Computed values

We ran r2SCAN meta-GGA on CaAg$_{2}$O$_{2}$ [No. 141] and found that its computed smallest valence-to-conduction band gap at the same k-point is 1.655 eV.

We ran DFT (PBEsol) on Ti$_{3}$MoAl$_{8}$ [No. 44] and found that its lattice parameter along the a axis is 3.909 Å, its cell length b is 3.915 Å, its unit cell dimension c is 24.09 Å, its density is 4.103 g/cm^3, its mean nearest-neighbor separation is 2.687 Å and its minimum distance from Al to its nearest neighbors is 2.650 Å.

When CoNiAl2 [P21] (-1% uniaxial strain along [100]) is calculated with PET-OMat-S (machine-learned potential), the atomic volume is 12 A^3/atom.

We ran PBE+U on NaSrV2O6 [P4/mmm] and found that its lattice parameter along the a axis is 5.418 Å and its unit cell dimension c is 3.851 Å.

When In2GaAlS6 [P-6m2] is calculated with r2SCAN meta-GGA, the minimum optical phonon frequency ω$_{min}$ at the Γ point (imaginary modes negative) is -110.7 cm^-1.

When ZnSiO$_{3}$ (zinc metasilicate) [No. 72] (under biaxial strain of +3% in the (001) plane, other dimensions fixed) is calculated with HSE06@PBE, the computed band gap E$_{g}$ is 5.2 eV.

When HfNF [No. 216] (-1.2% axial strain in the [111] direction) is calculated with PET-MAD-S 1.6+D3(BJ) (machine-learned potential), the atomic volume is 11 A^3/atom.

We ran DFT (PBE) on HfCrCN [No. 160] (in the HfWCN lattice) and found that its magnetic moment per atom is 0.6 μB per atom.

When Rb$_{2}$TeO$_{3}$ (rubidium tellurite) [No. 12] (under biaxial strain of +2% in the (010) plane, other dimensions fixed) is calculated with DFT (PBEsol), the E$_{strained}$ − E$_{unstrained}$ is 1.955 meV per atom and the direction-averaged in-plane stress σ$_{ip}$ (positive for tension) is 0.795 GPa.

We ran vdW-DF-cx on WMoGe$_{2}$Si$_{2}$ [No. 99] and found that its computed band gap E$_{g}$ is 0.0 eV.

We ran SCAN on Ga$_{3}$Al$_{2}$P$_{3}$As$_{2}$ [No. 160] and found that its effective mass of electrons is 0.36 m_e.

We ran DFT (PBE) on TiBiFe₂O₆ (titanium bismuth iron oxide) [R3] (-2.25% uniaxial deformation along [0001], cell otherwise fixed) (remark: not the ground state) and found that its density of states N(E) averaged over approximately E$_{F}$ ± 0.2 eV is 0.525 states/eV per atom, its spin polarisation near the Fermi level is -99.97 % and its maximum site-projected spin moment is 4.026 μ_B.